Calculated properties

AuAl2 (space group Fm-3m), free-standing 2.34 nm thick (110) film, 11 atomic layers, 300 K, current along [001] by r2SCAN meta-GGA (remark: not checked against measurements) -> ballistic conductance per width (Fermi level shifted by -0.2 eV) 19.3 G₀/nm, ballistic conductance per width (Fermi level shifted by -0.1 eV) 18.6 G₀/nm, ballistic conductance per width (Fermi level shifted by +0.1 eV) 16.2 G₀/nm, ballistic conductance per width (Fermi level shifted by +0.2 eV) 16.6 G₀/nm
GaAlSb2 (space group P-4m2), Zn on Al's site, an ordered alloy, in the growth that favours it most, with chemical potentials relative to the elements of 0 eV for Zn and -0.37 eV for Al by r2SCAN+rVV10 with HSE06 band edges (remark: not checked against measurements) -> formation energy with Fermi level at valence band top (charge -1) 0.54 eV, formation energy with Fermi level in mid gap -0.01 eV
clean Ge(100)-p(2×2) with buckled dimers, C atom (in C2H5; bonded to 2 H and C, and to Ge of the surface; one of 2 alike) of the adsorbed product of the step ZnEt* → Zn* + Et* (earlier: ZnEt2 dissociates at its bond to Et), θ = 0.78 nm⁻² by r2SCAN ΔSCF on r2SCAN+rVV10 geometries (remark: not checked against measurements; the product may have lower forms) -> core-level C 1s binding-energy shift (relative to C bonded to 3 H and C in gaseous ZnEt2) -1.65 eV, initial-state part of the C 1s shift (relative to C bonded to 3 H and C in gaseous ZnEt2) 1.01 eV, final-state (screening) part of the C 1s shift (relative to C bonded to 3 H and C in gaseous ZnEt2) -2.66 eV
hydroxylated monoclinic ZrO2(-111), with 4.5 bridging OH per nm², C atom (bonded to 3 H and Si; one of 3 alike) of intact adsorbed SiMe3(OEt), coverage 0.75 per nm² by HSE06 ΔSCF on r2SCAN+rVV10 geometries (remark: not checked against measurements; a bond of the surface opens) -> core-level C 1s binding-energy shift (relative to C bonded to 3 H and Si in gaseous SiMe3(OEt)) -0.20 eV
cubic diamond (carbon), C self-interstitial, charge -1, D2 but nearly D2d symmetry, local vibrational mode: the 2nd highest of 2 by r2SCAN meta-GGA -> share of the mode's kinetic energy (on the defect's C) 0.58, share of the mode's kinetic energy (on a C 1.39 Å from the defect's C) 0.21, share of the mode's kinetic energy (on a C 1.40 Å from the defect's C) 0.19, angle of the motion from a ⟨110⟩ direction (for the defect's C) 2 degrees
bare Ta(110) surface, F atom (in C4F2; bonded to C; F-C 1.38 Å) of reacted hexafluorobutadiene (split into 4 × F (on Ta) and C4F2 (on Ta)), θ = 0.81 nm⁻² by r2SCAN ΔSCF on r2SCAN+rVV10 geometries (remark: its lab check passed, but had no case like this; other products may be lower) -> core-level F 1s binding energy (from the Fermi level, calibrated to one measured line) 685.22 eV
β-Si3N4(0001) with 6.0 NH2/nm² and 6.0 NH/nm², those unreacted N-H bonds that were held in place (22 per cell) around the step N-H* + SiMe2(NMe2)2 → N-SiMe(NMe2)2* + CH4, 1.5 nm² surface cell by finite-field PBEsol (remark: not checked against measurements; each bond is taken as a local mode) -> summed infrared intensity of their stretches (before the step, field normal to the surface) 222 km/mol
single SnS2 sheet placed on a single polar sheet of CuBiP2S6, √3×√3 SnS2 on the Cu side of the 1×1 polar layer, rotated 30°, polar layer strained to match and polarized toward the interface by HSE06 on r2SCAN+rVV10 geometries (remark: not checked against measurements) -> valence band offset (SnS2's edge minus the polar layer's) -0.936 eV, valence band edge of SnS2 relative to the vacuum below the polar layer -7.744 eV, conduction band offset (SnS2's edge minus the polar layer's) -1.393 eV, conduction band edge of SnS2 relative to the vacuum below the polar layer -5.255 eV
adsorbed cyclo[CH2CH2CH2CH2CH2] on the Al-terminated NiAl(100) surface by r2SCAN+rVV10//rev-vdW-DF2 (remark: the same calculation in rev-vdW-DF2 missed its lab check on binding energies) -> harmonic free energy of adsorption at 10 Pa (200 °C) 0.72 eV, harmonic free energy of adsorption at 10 Pa (300 °C) 0.95 eV, harmonic free energy of adsorption at 10 Pa (400 °C) 1.17 eV
hexagonal lanthana (space group P-3m1), defect pair of a Ge atom occupying a La lattice site and the O self-interstitial, charge +2, spin 1/2, about C1 symmetry, nucleus: La with 7 O at 2.31 to 2.72 Å, 3.64 Å from the atom with the most spin by HSE06 hybrid DFT (remark: the isotropic part lacks core polarization) -> isotropic ¹³⁹La hyperfine coupling a 12.5 MHz, axial ¹³⁹La hyperfine coupling b (A∥ = a + 2b) 8.41 MHz
ruthenium aluminide (space group Pm-3m), vacancy-mediated Mo diffusion, starting from Mo_Ru + V_Ru, lowest-energy pair with Mo moved to the Al site by PBEsol on r2SCAN geometries (remark: the same calculation in r2SCAN missed its lab check; an upper bound) -> activation energy of diffusion at a fixed vacancy concentration 2.26 eV
SiO2 on the polar faces of 4H-SiC, Si atom (bonded to 3 C at 1.85 to 1.88 Å; 2.0 Å from the defect's centre; 3.2 Å into the 4H-SiC from the interface at the Si face (0001) of 4H-SiC) at a C vacancy (charge +2; 3.8 Å into the 4H-SiC from the interface at the Si face (0001) of 4H-SiC) in a stack by r2SCAN ΔSCF on HSE06 geometries (remark: atoms' shifts narrowly missed their lab check; one small model of the interface; the frozen core made Si's shifts 12% too large in test molecules) -> core-level Si 2p binding-energy shift (relative to the same atom without the defect) 0.94 eV
amorphous SiO2 with 4.1 × 10¹⁴ F atoms/cm², etch step (*O)2SiF2 + CF2(g) → (*O)SiF2-CF2-*O (CF2 inserting into the Si-O back bond; once the site has reacted with 1 HF), reactant geometry around one Si of the site: r(Si-F) = 1.56, 1.57 Å, r(Si-O) = 1.60, 1.60 Å, the 1.60 Å bond dissociates, in-plane cell area 1.45 nm² by transition-state theory on HSE06-D3(BJ)//r2SCAN+rVV10 with a ωB97M-V cluster correction (remark: r2SCAN+rVV10 missed its lab check on barriers; one patch of a glass that a learned potential made; one site of one small amorphous model; the surface is metastable, as it has a lower form) -> log10 of the rate of crossing the barrier in s⁻¹ (from the gas at 1 Torr, per free site, 25 °C) -10.4, log10 of the rate of crossing the barrier in s⁻¹ (from the gas at 1 Torr, per free site, 250 °C) -5.6, log10 of the rate of crossing the barrier in s⁻¹ (from the gas at 1 Torr, per free site, 600 °C) -2.8, log10 of the rate constant of crossing the barrier in s⁻¹ (from the adsorbed state, 25 °C) -3.6, log10 of the rate constant of crossing the barrier in s⁻¹ (from the adsorbed state, 250 °C) 2.4
B1 magnesium oxide, defect pair of a Sc atom occupying a Mg lattice site and an O vacancy defect, charge 0, spin 1/2, about C2v symmetry, nucleus: Mg with 5 O at 2.07 to 2.14 Å, 2.93 Å from the atom with the most spin, mean of 2 alike by HSE06 hybrid DFT (remark: the isotropic part lacks core polarization) -> isotropic ²⁵Mg hyperfine coupling a -20.6 MHz, axial ²⁵Mg hyperfine coupling b (A∥ = a + 2b) -1.46 MHz
N vacancy near the interface of SiO2 on Si3N4 (model 2), 0.0 Å into the a-Si3N4 from interface 1 by r2SCAN meta-GGA (remark: one site in one model; a metastable level in HSE06; the glass itself may hold the carrier; the defect moves or rebonds away from this site; includes a wider rearrangement of the stack; its rebonding leaves an atom further out short of a bond; an unsure charge correction; the same calculation in HSE06 missed its lab check) -> transition level above valence band of amorphous Si3N4 (+3/+2) 0.11 eV
amorphous InGaZnO_x (In/Ga/Zn molar ratio 2/1/3), O atom (bonded to 1 In and 2 Zn; to 1 In and 3 Zn without the defect; 3.12 Å from the defect) at an O vacancy holding one H (charge -1; as H on metal; the missing O was bonded to 3 In and 1 Zn; nearest metals In at 2.0 Å, Zn at 2.4 Å, In at 2.4 Å, In at 2.5 Å and Zn at 2.9 Å) by HSE06 on r2SCAN geometries (remark: such values missed their lab check; a learned potential made the glass; metals trap two of the electrons, and in HSE06 such forms are almost never as stable as charge +1; includes a lasting rearrangement of the glass) -> quadrupole coupling C_Q of ¹⁷O -3.72 MHz
[Ni(C6H18N4)(H2O)2]²⁺(aq), octahedral, triplet, ligand bound by 4 amine N; ligand, in any protonation state: triethylenetetramine by B3LYP-D4/C-PCM with no outer waters -> highest harmonic wavenumber 3828 cm-1
Si2CN4 (space group Aea2), Cr on C's site by r2SCAN with HSE06 band edges (remark: this method missed its lab check) -> highest stable charge 2 e
As on In's site near the interface of HfO2 on In-terminated InAs(001), 3.5 Å into the InAs from interface 2, the lower cation-terminated (001) face of InAs against HfO2, at a site bonded to 4 As by HSE06 hybrid DFT (remark: one site in one model; one charge is only metastable; this method missed its lab check) -> transition level above valence band of InAs (+2/+1) 0.59 eV, transition level below conduction band of InAs (+2/+1) -0.34 eV, transition level above valence band of amorphous HfO2 (+2/+1) 2.70 eV, transition level below conduction band of amorphous HfO2 (+2/+1) 2.85 eV, transition level above valence band of InAs (+2/0) 0.52 eV, transition level below conduction band of InAs (+2/0) -0.28 eV
rhombohedral LAO (space group R-3c), defect pair of a Ca atom occupying a La lattice site and a N atom occupying an O lattice site, global-minimum configuration found for each charge state by DD-r2SCAN (remark: rough, as the host's stress is far from linear; depends on the cell's size; its two charges lie on unlike sites or axes; not checked against measurements) -> pressure coefficient of the transition level's height above the valence band (+4/+3) -18 meV/GPa, pressure coefficient of the transition level's depth below the conduction band (+4/+3) 9 meV/GPa
F_N defect near the interface of Si3N4 with the polar faces of GaN, distance from interface 1 3.2 Å, within GaN, (0001) Ga-face in contact with Si3N4 by HSE06 hybrid DFT (remark: one site in one model; this method missed its lab check) -> transition level above valence band of GaN (+2/0) 2.53 eV
the aqueous reaction HF + Ge(OH)(SiH3)3 → H2O + GeF(SiH3)3, undissociated molecules at 1 mol/L in pure water, no explicit solvent by r2SCAN-D4/SMD//B3LYP-D4 (remark: checked against only a few measurements; the continuum hydrates HF too weakly) -> Gibbs energy of reaction at 25 °C -32.1 kJ/mol
Si–N bond cleavage by H3PO4 together with H3O⁺ in the silicon nitride cluster model Si(OH)F2-NHSiH3 in aqueous solution, microsolvated by 3 additional H2O, c(preassociated etchant) = 1 mol/L, associative path by B3LYP-D4/C-PCM (remark: this method missed its lab check; ωB97M-V's Si-N barriers are far below those from measured etch rates) -> Gibbs energy rise at 25 °C (between the two points that set ωB97M-V's barrier) 47.8 kJ/mol
O3 adsorbed on Ru(0001) precovered with 1.3 cod per nm², 1.59 nm² cell, cod: 1,5-cyclooctadiene by rev-vdW-DF2 (remark: this method missed its lab check on clean surfaces; includes a transfer of charge that depends on the cell, and is probably overstated; an adsorbed state may be short-lived; only a state on top of the layer, and a chemisorbed one may have been missed; it may split as it lands) -> adsorption energy (negative if bound) -0.99 eV
amorphous HfOF2 model, reaction HfH* + F* + H2(g) → HfH2* + HF(g) at a top Hf atom (originally bonded to 6 F), 1.39 nm² supercell by ωB97M-V//r2SCAN+rVV10 (remark: not checked against measurements; one site of one small amorphous model) -> reaction energy of the ligand's uptake 2.04 eV
HCOOH(ads) → COOH(ads) + H(ads) on MeCp-covered Ir(211) (1.6 MeCp/nm²), supercell area of 1.82 nm² by rev-vdW-DF2 (remark: this method missed its lab check on clean surfaces' barriers) -> activation barrier from the adsorbed reactant 0.14 eV, reverse activation barrier from the separately adsorbed products 1.18 eV
Si(111), with one H on each top Si atom, etch step (*Si)3SiI + HI(g) → (*Si)2SiI2 + *SiH (HI breaking the Si-Si back bond), 1.15 nm² cell by transition-state theory on HSE06-D3(BJ)//r2SCAN+rVV10 (remark: r2SCAN+rVV10 missed its lab check on barriers) -> log10 of the rate of crossing the barrier in s⁻¹ (from the gas at 1 Torr, per free site, 25 °C) -29.4, log10 of the rate of crossing the barrier in s⁻¹ (from the gas at 1 Torr, per free site, 250 °C) -15.6, log10 of the rate of crossing the barrier in s⁻¹ (from the gas at 1 Torr, per free site, 600 °C) -8.1, log10 of the rate constant of crossing the barrier in s⁻¹ (from the adsorbed state, 25 °C) -24.3, log10 of the rate constant of crossing the barrier in s⁻¹ (from the adsorbed state, 250 °C) -8.6, log10 of the rate constant of crossing the barrier in s⁻¹ (from the adsorbed state, 600 °C) -0.2
amorphous Ga2O3, O atom (bonded to 3 Ga; 2.83 Å from the defect) at an O vacancy holding one H (charge +1; as H on metal; the missing O was bonded to 3 Ga; nearest metals Ga at 1.9 Å, Ga at 1.9 Å, Ga at 2.2 Å, Ga at 3.2 Å and Ga at 3.4 Å) by HSE06 on r2SCAN geometries (remark: such values missed their lab check; a learned potential made the glass) -> quadrupole coupling C_Q of ¹⁷O 5.69 MHz
N2H4(ad) → NH2NH(ad) + H(ad) on Cp/Rh(211) (Cp precoverage 1.7 × 10¹⁴ cm⁻²), supercell area of 1.78 nm² by r2SCAN+rVV10//rev-vdW-DF2 (remark: not checked against measurements; the search may have missed a lower arrangement of the layer; the slab's lower magnetic state isn't used) -> reaction energy (each species adsorbed separately) -0.53 eV
c-boron nitride, Ag atom occupying a B lattice site by r2SCAN with HSE06 band edges + a polaron self-interaction correction -> zero phonon line (electron capture at charge -1) 1.74 eV, relaxation energy (electron capture at charge -1) 0.41 eV, mean phonon energy (electron capture at charge -1) 141 meV, lower bound on the Huang Rhys factor (electron capture at charge -1) 2.9, classical barrier to nonradiative capture (electron capture at charge -1) 1.10 eV, emission width at 300 K (electron capture at charge -1) 0.57 eV
gas-phase TS for protolytic formation of WH2Cl3 from WHCl4 and H2 with release of HCl, on the S = 1/2 spin surface by ωB97X-V -> magnitude of the imaginary frequency 787 cm-1, W-H distance (additional bond between the two reactants) 1.99 Å, W-H Mayer bond order (additional bond between the two reactants) 0.21, total Hirshfeld charge on the first reactant's atoms -0.08 e, net spin population on the first reactant's atoms 0.99
O migration toward the interior of IrAl at its Al/Ir-terminated (110) facet, weakest-bound atom of a 5.9 atoms/nm² O adlayer (3 per supercell), from its preferred adsorption site to its preferred subsurface site in the top 2.15 Å, others still adsorbed by rev-vdW-DF2 (remark: not checked against measurements; rough, as the saddle is mainly a motion of other atoms; the saddle leads to a state with another adatom moved) -> zero-point correction to the barrier -0.02 eV